HSE06 ΔSCF on r2SCAN geometries predicts that an O atom (neighbours In at 2.06 Å (which has 5 O), In at 2.08 Å (4 O), In at 2.11 Å (5 O); 2.64 Å from the defect) at interstitial H (charge -1; as H on metal; nearest metals In at 1.9 Å, In at 2.2 Å, In at 2.6 Å, In at 3.2 Å and In at 3.3 Å) in amorphous oxide with a metal composition of In:Ga:Zn = 10:1:1 (remark: not checked against measurements; a learned potential made the glass; usually not the lowest form at this charge; without the cell's charged background, about 0.2 eV higher per unit of positive charge) has an O 1s core-level binding energy shift relative to the O average in the defect-free film of -0.39 eV.
HSE06 gives a Ti vacancy in a stack of orthorhombic Hf0.5Zr0.5O2 between TiN(111) electrodes (6.3×10¹³ cm⁻² in the electrode's outermost atomic plane at interface 1, on a site with bonds to 3 N, 1 O and 1 Zr) (remark: one site in one model; the defect moves or rebonds away from this site; includes another atom's leaving its site; includes a wider rearrangement of the stack; run without spin; a hybrid's energy for a metal is a doubtful reference; not checked against measurements) a formation energy at the electrode's Fermi level (against hcp Ti) of 0.87 eV.